DFT results

r2SCAN+rVV10 predicts that VNbCTe2 (P3m1) has a L* value of 73, a redness (a*) of 3, a b* of -5 and a C* of 6.

r2SCAN gives WVTi3 (P-1) an average Bader charge of Ti of 0.69 e, an average Bader charge of V of -0.27 e and an average Bader charge of W of -1.80 e.